Calculated properties

HfRu (space group Cmmm), H_{i}^0 defect, 32-atom supercell at -2% equibiaxial strain parallel to (110), Ru-rich growth conditions; MACE-MPA-0 (machine-learned potential); defect formation enthalpy ΔH_f 0.20 eV
inverse perovskite LiBaF3, Li_{i}^0 defect, 40-atom cell, μ_i = μ_i(pure element); DFT-r2SCAN; defect formation enthalpy ΔH_f 3.94 eV
ordered YTa0.5Nb0.5O4 (space group P2), Vac_{O}^0 defect (site 2 of 4), 24-atom cell, μ_i = μ_i(pure element); TPSS (remark: doubtful: it includes the strain energy of another functional's geometry); defect formation enthalpy ΔH_f 6.34 eV
ZnSnO3 (space group R32), neutral Sn vacancy, 40-atom cell, from the pure elements; DFT-r2SCAN; defect formation enthalpy ΔH_f 10.58 eV
ordered In0.5Al0.5N (space group Pmc21), Vac_{Al}^0 defect, 32-atom cell, μ_i = μ_i(pure element); MACE-MPA-0+D3(BJ) (machine-learned potential); defect formation enthalpy ΔH_f 8.70 eV
Na3AlGeSe (space group Cc), Vac_{Na}^0 defect (6-fold site), 24-atom cell, μ_i = μ_i(pure element); MACE-MPA-0 (machine-learned potential); defect formation enthalpy ΔH_f 0.53 eV
Al3As2Sb (space group P3m1), Al_{Sb}^0 defect, 24-atom cell, μ_i = μ_i(pure element); PBE+D3(BJ) (remark: doubtful); defect formation enthalpy ΔH_f 1.93 eV
ordered Mg0.5Zn0.5O (space group P3m1), Mg_{Zn}^0 defect, 36-atom cell, μ_i = μ_i(pure element); DFT-PBE (remark: doubtful: it includes the strain energy of another functional's geometry); defect formation enthalpy ΔH_f -2.40 eV
Al4HfZrC5 (space group R3m), Vac_{Al}^0 defect (site 4 of 4), 33-atom cell, μ_i = μ_i(pure element); SevenNet-0 (machine-learned potential); defect formation enthalpy ΔH_f 4.79 eV
ordered In0.4Ga0.6N (space group Cm), Vac_{N}^0 defect (site 2 of 5), 30-atom cell, μ_i = μ_i(pure element); DFT-r2SCAN; defect formation enthalpy ΔH_f 3.14 eV
β-Y2Si2O7 (space group C2/m), Vac_{Y}^0 defect, 33-atom cell, μ_i = μ_i(pure element); SevenNet-l3i5+D3(BJ) (machine-learned potential); defect formation enthalpy ΔH_f 14.84 eV
TaSSe (space group P3m1), neutral Se vacancy (site 1 of 4), 36-atom cell, from the pure elements; PET-OMat-S (machine-learned potential) (remark: doubtful: it includes the strain energy of another functional's geometry); defect formation enthalpy ΔH_f 2.95 eV